First-principles data

| Compound | Symmetry | Case | Method | Remark | Result |
|---|---|---|---|---|---|
| A15 Nb3Sn | - | Sn-site Mo, sublattice concentration 1/8 | DFT (r2SCAN) | - | a 5.289 angstrom; avg. dopant–NN distance (12 neighbors) 2.912 angstrom; volume change per atom -0.859 % |
| Ti2Ir2SiGe | P-6m2 | - | DFT-PBEsol | - | bulk modulus K 219 GPa |
| Cl2Cu3H6MgO6 | P-3m1 | O-site F, sublattice concentration 1/18 | SevenNet-0+D3(BJ) (machine-learned potential) | - | substitution energy -0.51 eV |
| Ga2S2Te | I41md | Au substituting for Ga, 1 in 12 | DFT-PBEsol | - | substitution energy 2.81 eV |
| BiGaIn6 | P4/mmm | - | MACE-MPA-0 (machine-learned potential) | - | heat of formation 0.02 eV per atom |
| Ge3Hf4Mo(101) surface | I4/mcm | 4.7 Å slab | DFT-PBEsol | - | specific surface energy 1.97 J m⁻² |
| AlSbTeZn | R3m | - | TM | - | electron effective mass m* 0.13 m0 |
| Ga4O8Si(001) surface | C2/m | 15.1 Å slab | DFT-PBEsol | - | calculated smallest valence-to-conduction band gap at the same k-point 1.212 eV |
| CdHg3Se4 | Pmn21 | I substituting for Se (site 1 of 3), 1 in 16 | vdW-DF2 | doubtful: it includes the strain energy of another functional's geometry | substitution energy -0.43 eV |
| Cu4NiPt3 | Amm2 | neutral Cu vacancy (next to 7 Cu, 1 Ni and 4 Pt), supercell size: 32 atoms | DFT (r2SCAN) | - | mean outward displacement of first-shell atoms from the defect site -0.023 angstrom; largest atomic shift in the host crystal 0.044 angstrom |
| TaTi(100) surface | P4/nmm | 11.4 Å slab | DFT (r2SCAN) | - | mean distance to the closest neighbouring atom 2.774 angstrom; distance between the top and bottom atomic planes of the slab 9.690 angstrom; separation of the closest pair of atoms 2.721 angstrom |
| Rb2Ti6O13 | C2/m | neutral O vacancy (site 6 of 7), 42-atom cell, from the pure elements | DFT (r2SCAN) | - | ΔEf 5.73 eV |